Computed values

* clean Rh(111), surface Rh atom (bonded to 9 Rh, and to Si of the adsorbate; level with the adsorbate-free surface's top heavy atom) beside intact adsorbed SiH(NMe2)3, surface concentration Γ = 1.01 nm⁻²: r2SCAN on r2SCAN+rVV10 geometries (remark: partly dissociated, with a bond stretched by over 18%; at best metastable, as a reacted form is lower) ground-state Bader charge of Rh -0.46 e, final-state Bader charge of Rh, including the core-hole charge -0.51 e